Q: What does HSE06 with spin-orbit coupling where it matters, at 300 K give for AgAsO2 (space group C2, no. 5)?
A: The hole density-of-states effective mass (HSE06) is 2.72 m0.

Task: estimate the HSE06 with spin-orbit coupling where it matters, at 300 K result for SrMgGe (space group Pnma, no. 62).
Answer: hole density-of-states effective mass (HSE06) 0.48 m0